{"compound": "In8P5As2Sb", "space_group": "Amm2", "system": "neutral Sb-on-In antisite (site 2 of 4), 32-atom cell, from the pure elements", "method": "DFT-r2SCAN", "remark": "doubtful", "defect formation energy [eV]": 1.98}
{"compound": "Ag3Ga2Al6", "space_group": "#166", "system": "neutral aluminum vacancy (next to 9 Al and 3 Ga), 44-atom supercell, referenced to the pure elements", "method": "DFT-r2SCAN", "remark": "doubtful", "defect formation energy [eV]": 0.45}
{"compound": "(010) CdZn2Te3 surface", "space_group": "#44", "system": "film thickness 13.2 Å", "method": "DFT-HSE06", "calculated direct band gap [eV]": 2.242}
{"compound": "(10-10) BaCoO2 surface", "space_group": "#152", "system": "film thickness 16.4 Å", "method": "DFT-PBEsol", "surface energy γ [J/m2]": 0.77}
{"compound": "(010) HfW2TiO8 surface", "space_group": "#44", "system": "film thickness 10.2 Å", "method": "DFT-r2SCAN", "electronic DOS in a window of about ±0.2 eV centered on the Fermi energy [states/eV per atom]": 0.283}
{"compound": "VTeI", "space_group": "P21/m", "system": "sheet, 1 layer", "method": "rev-vdW-DF2", "largest atomic spin magnetic moment [μ_B]": 1.975}
{"compound": "(010) MnFe5Al6 surface", "space_group": "#65", "system": "film thickness 6.1 Å", "method": "DFT-HSE06", "electronic DOS in a window of about ±0.2 eV centered on the Fermi energy [states/eV per atom]": 0.234, "spin polarisation of the electronic states near the Fermi level [%]": 15.85, "largest atomic spin magnetic moment [μ_B]": 3.661}
{"compound": "dolomite-type BaB2SnO6", "system": "bismuth-on-tin substitution, sublattice concentration 1/4", "method": "DFT-PBEsol", "net spin magnetization integrated over the cell [μ_B]": 0.999, "largest atomic spin magnetic moment [μ_B]": 0.175}
{"compound": "Ti3NbAl2C2", "space_group": "#156", "system": "neutral niobium-on-titanium antisite (site 3 of 3), 32-atom supercell, referenced to the pure elements", "method": "PET-OMat-S (machine-learned potential)", "defect formation energy [eV]": 0.36}
{"compound": "Hf3ZnGa3", "space_group": "#12", "system": "cadmium-on-gallium substitution (next to 1 Ga, 5 Hf and 3 Zn), sublattice concentration 1/18", "method": "DFT-PBEsol", "energy of substitution [eV]": 1.27}
{"compound": "Cd5HgS6", "space_group": "P2", "system": "Bi substituting for S (next to 4 Cd), 1 in 12", "method": "DD-RSH-CAM", "remark": "doubtful", "net spin magnetization integrated over the cell [μ_B]": 1, "largest atomic spin magnetic moment [μ_B]": 0.349}
{"compound": "(010) Ta11Nb surface", "space_group": "#65", "system": "film thickness 13.9 Å", "method": "DFT-HSE06", "calculated band-gap energy [eV]": 0.00}
{"compound": "NbP2", "space_group": "C2/m", "system": "(010) surface, 9.7 Å film", "method": "DFT-r2SCAN", "remark": "doubtful", "workfunction [eV]": 4.52}
{"compound": "(101) VPt4 surface", "space_group": "#87", "system": "film thickness 9.8 Å", "method": "vdW-DF-cx", "electronic DOS in a window of about ±0.2 eV centered on the Fermi energy [states/eV per atom]": 1.146}
{"compound": "Pd6InSb", "space_group": "#123", "method": "DFT-HSE06", "electronic DOS in a window of about ±0.4 eV centered on the Fermi energy [states/eV per atom]": 0.234}
{"compound": "GeRhTe3", "system": "two-dimensional crystal", "method": "HSEsol", "ionization potential [eV]": 5.31}